An N atom (in CHNO; bonded to H and C, and to Si of the surface) of reacted HNCO (turned into CH2NO2 (with OH from the slab, on Si)) on (101)-oriented α-cristobalite SiO₂ with a single-silanol surface concentration of 4.9 × 10¹⁴ cm⁻² (adsorption density 0.61 nm⁻²) was studied in PBEsol ΔSCF on r2SCAN+rVV10 geometries (remark: its lab check passed, but had no case like this; other products may be lower), where its core-level N 1s binding energy (from the vacuum level of the adsorbate-free surface, calibrated to one measured line) equals 405.30 eV.

Within PBEsol, perovskite SrTiO3 with 1 Ba for Sr in 4 formula units ((001) film clamped to the lattice of SrRuO3, space group Pm, pseudocubic axes a ≤ b, single domain at 0 K and fixed strain) (remark: the same calculation in r2SCAN+rVV10 missed its lab check; for one orientation of the dopants; seems to include a switch that may be irreversible; the cell is polar, so this may be a frozen ferroelectric's response; r2SCAN+rVV10 missed a lab check of how strain shifts anatase's soft mode; omits the quantum motion that keeps real SrTiO3 non-polar) is found to have a polarization induced by 1 MV/cm (normal to the film, in the softer sense) of 51.12 μC/cm² and an energy density stored at 1 MV/cm (normal to the film, in the softer sense) of 2.46 J/cm³.

An added Al atom (bonded to 3 O at 1.74 to 1.90 Å, 1 N at 2.25 Å and 1 Ti at 3.22 Å; 0.7 Å outside the electrode's outer plane) at Al on N's site (0.7 Å outside the electrode's outer plane) in a stack of amorphous HfO2 between TiN(001) electrodes with 5.2 more O per nm² was studied in PBEsol ΔSCF on r2SCAN geometries (remark: atoms' shifts narrowly missed their lab check; one small model of the interface; the stack has a lower, rebuilt form; includes a wider rearrangement of the stack; atoms move off their sites; the oxide's binding energies are probably too high), where its core-level Al 2p binding energy (from the Fermi level, calibrated to one measured line) equals 73.93 eV.

The band of the antisymmetric C-H stretch of CH3 bonded to N (the higher in wavenumber of 2 such; 7 modes per cell) at the reacting site after the step Hf(NMe2)4 → Hf(NMe2)3* + NMe2* on bare Ru(0001) (1.0 nm² cell) was studied in PBEsol (remark: not checked against measurements; the product may have lower forms), where its infrared intensity (per cell, field normal to the surface) equals 41 km/mol.

An O atom (bonded to 2 In and 1 Ga; 3.43 Å from the defect) at an O vacancy (charge +2; the missing O was bonded to 3 In and 1 Ga; nearest metals In at 2.2 Å, Ga at 2.2 Å, In at 2.4 Å, In at 2.9 Å and Zn at 3.5 Å) in amorphous InGaZnO₄ (a-InGaZnO₄) was studied in r2SCAN (remark: not checked against measurements; a learned potential made the glass; without the cell's charged background, about 0.2 eV higher per unit of positive charge; with the core hole its sign may differ), where its initial-state O 1s binding-energy shift (relative to its element's mean in the defect-free film) equals -0.25 eV and its initial-state O 1s binding-energy shift (relative to the same atom without the defect) equals 0.09 eV.

the gas-phase dissociation ZrCpCl2⁺ → ZrCl2⁺ + Cp was studied in ωB97M-V//ωB97X-D3(BJ) (remark: not checked against measurements), where its dissociation energy at 0 K equals 5.09 eV.

Within CCSD(T)//ωB97X-D3(BJ), the ligand redistribution BCl₃(g) + BH₃(g) → BHCl₂(g) + BH₂Cl(g) (remark: not checked against measurements) is found to have a reaction enthalpy at 298 K of -26.7 kJ/mol.

Within ωB97M-V/SMD//B3LYP-D4 with no outer waters, aqueous [In(NO3)3(H2O)3] (octahedral, singlet, ligand bound by 3 O; ligand, in any protonation state: nitrate) is found to have a lowest Wiberg bond order from In to the ligand's O of 0.35, a highest Wiberg bond order from In to the ligand's O of 0.36, a lowest Wiberg bond order from In to water of 0.31 and a highest Wiberg bond order from In to water of 0.33.

Within r2SCAN, a Sb-on-N substitution (Sb_N) in beta-silicon nitride (on N bonded to 3 Si at 1.74 Å on average, magnetization 0 μB per cell at charge +2 and 1 μB per cell at charge +1, not the lowest-energy form at charge +2) (remark: it has rearranged away from the named sites; one charge is never the lowest (negative U); such barriers missed their lab check, and real ones can be far lower) is found to have a Marcus capture barrier (electron capture at charge +2) of 1.26 eV, a classical capture barrier from the configuration-coordinate curves (hole capture at charge +1) of 0.00 eV and a Marcus capture barrier (hole capture at charge +1) of 0.00 eV.

Within r2SCAN+rVV10, antipolar orthorhombic (Pbca) Hf₀.₅Zr₀.₅O₂ co-doped with 12.5 cat.% Al and 12.5 cat.% Nb (stress-free, Hf₁₂Zr₁₂Al₄Nb₄O₆₄ SQS supercell, one configuration) is found to have an effective coordination number of Nb of 6.6, a mean bond length of Nb of 2.044 Å, an effective coordination number of O of 3.3 and a mean bond length of O of 2.093 Å.

Within RPBE on r2SCAN geometries, a Ge-on-Si substitution (Ge_Si) in TiSi₂ (titanium disilicide) (Fddd, No. 70) (remark: not checked against measurements) is found to have a solution energy (against bulk Ge and bulk Si) of 0.33 eV.

H_i defect in amorphous In-Ga-Zn oxide, cation ratio In:Ga:Zn = 4:1:1 (S4 (174-atom structural model)) was studied in HSE06 + transition-state theory with r2SCAN prefactors (remark: a learned potential made the glass; the activation energy is too high, to judge by measurements), where its log10 of the defect's diffusivity in cm²/s (charge +1, at 100 °C) equals -19.6, its log10 of the defect's diffusivity in cm²/s (charge +1, at 200 °C) equals -15.6, its log10 of the defect's diffusivity in cm²/s (charge +1, at 300 °C) equals -13.0 and its log10 of the defect's diffusivity in cm²/s (charge +1, at 400 °C) equals -11.2.

the gas-phase dissociation GeH2(thf)⁺ → GeH2⁺ (as loosely held pieces) + THF (thf: tetrahydrofuran) was studied in ωB97M-V//ωB97X-D3(BJ) (remark: not checked against measurements), where its dissociation energy at 0 K equals 2.42 eV.

The reaction MoOF4 → MoF4* + O* on Pt(111) (clean surface) (lateral cell area: 1.07 nm²) was studied in rev-vdW-DF2//r2SCAN+rVV10 (remark: r2SCAN+rVV10 missed its lab check on barriers; its electronic state is in doubt), where its activation barrier (from the adsorbed state) equals 1.35 eV and its transition-state energy (relative to the separated reactants) equals 0.96 eV.

An In atom (neighbours O at 2.13, 2.19, 2.20, 2.24 and 2.26 Å; H at 1.89 Å; nearest metal Ga at 3.23 Å; 1.89 Å from the defect) at an O vacancy holding two H (charge +2; as one H on metal and a hydroxyl; the missing O was bonded to 2 In, 1 Ga and 1 Zn; nearest metals In at 2.1 Å, Zn at 2.2 Å, In at 2.2 Å, Ga at 2.4 Å and Ga at 3.7 Å) in amorphous mixed oxide of indium, gallium and zinc in the atomic proportions 10:1:1 was studied in LAK on r2SCAN geometries (remark: such values missed their lab check, which had only other elements; a learned potential made the glass), where its quadrupole coupling C_Q of ¹¹⁵In equals 130 MHz and its field-gradient asymmetry η equals 0.56.

The Au interstitial (Auᵢ) in AlN (aluminum nitride) was studied in r2SCAN with HSE06 band edges (remark: a lower state may be missing; spin-orbit coupling matters here, and is left out; less sure for a partly filled d or f shell; a charge may not be stable; the host's gap may be too narrow), where its transition level above valence band (+1/0) equals 4.23 eV, its transition level below conduction band (+1/0) equals 1.37 eV, its transition level above valence band (0/-1) equals 4.27 eV and its transition level below conduction band (0/-1) equals 1.32 eV.